Computed values

| crystal | space group | functional | interband part of Im ε(ω) at a photon energy of 0.5 eV | interband part of Im ε(ω) at a photon energy of 0.75 eV | interband part of Im ε(ω) at a photon energy of 1 eV | interband part of Im ε(ω) at a photon energy of 1.25 eV | interband part of Im ε(ω) at a photon energy of 1.5 eV | interband part of Im ε(ω) at a photon energy of 2 eV |
|---|---|---|---|---|---|---|---|---|
| Y2Au3Ga4Al | #115 | DFT (r2SCAN) | 41 | 31 | 23 | 18 | 19 | 20 |